elementary step Al(CH3)2Cl* + * → Al(CH3)2* + Cl* on θ-CuAl2(001) with Al termination; rev-vdW-DF2; d(Al–Cl) at the transition state for the bond being cleaved: 3.04 Å; magnitude of the imaginary vibrational wavenumber at the saddle point, slab kept rigid: 82 cm-1; transition-state net Bader charge of the adsorbate: -1.23 e; zero-point vibrational energy correction to the forward reaction barrier: -0.02 eV
dissociation of adsorbed Al(CH3)2Cl into adsorbed Al(CH3)2 and Cl on Al/Ni-terminated NiAl(110) with 12.8 preadsorbed Al atoms per nm², lateral cell area: 0.94 nm²; rev-vdW-DF2 (remark: further bonds break past the saddle); d(Al–Cl) at the transition state for the bond being cleaved: 3.33 Å; magnitude of the imaginary vibrational wavenumber at the saddle point, slab kept rigid: 87 cm-1; transition-state net Bader charge of the adsorbate: -1.21 e; zero-point vibrational energy correction to the forward reaction barrier: -0.02 eV
AlClI3* → AlI3* + Cl* on Al/Co-terminated CoAl(110); rev-vdW-DF2 (remark: a lower path, on which other bonds change too, may exist; the saddle is mainly another motion than the bond's breaking); d(Al–Cl) at the transition state for the bond being cleaved: 2.23 Å; magnitude of the imaginary vibrational wavenumber at the saddle point, slab kept rigid: 22 cm-1; transition-state net Bader charge of the adsorbate: -0.44 e; zero-point vibrational energy correction to the forward reaction barrier: -0.01 eV
the reaction AlCl3* → AlCl2* + Cl* on Al/Ir-terminated IrAl(110); rev-vdW-DF2 (remark: the saddle is mainly another motion than the bond's breaking); d(Al–Cl) at the transition state for the bond being cleaved: 3.45 Å; magnitude of the imaginary vibrational wavenumber at the saddle point, slab kept rigid: 14 cm-1; transition-state net Bader charge of the adsorbate: 0.00 e; zero-point vibrational energy correction to the forward reaction barrier: -0.01 eV
the reaction AlCl* + H* → Al* + HCl* on Rh(111); rev-vdW-DF2; d(Al–Cl) at the transition state for the bond being cleaved: 3.93 Å; r(Cl···H) of the newly forming bond in the transition structure: 1.39 Å; magnitude of the imaginary vibrational wavenumber at the saddle point, slab kept rigid: 77 cm-1; transition-state net Bader charge of the adsorbate: 1.09 e; zero-point vibrational energy correction to the forward reaction barrier: -0.06 eV
reaction AlBrCl2(a) → AlBrCl(a) + Cl(a) on Al-terminated γ-TiAl(110); rev-vdW-DF2; d(Al–Cl) at the transition state for the bond being cleaved: 3.14 Å; magnitude of the imaginary vibrational wavenumber at the saddle point, slab kept rigid: 66 cm-1; transition-state net Bader charge of the adsorbate: -1.54 e; zero-point vibrational energy correction to the forward reaction barrier: -0.01 eV